Calculated properties

Q: What does r²SCAN and HSE06 give for IrMgSr₂O₆ (space group I4/m, No. 87)?
A: The maximum polar-mode LO frequency ωLO is 764 cm^-1.

Q: What does r²SCAN give for Ga₄B₆O₁₅ (space group R3, No. 146) (remark: without LO-TO splitting)?
A: The ω_max(Γ) is 1393 cm^-1.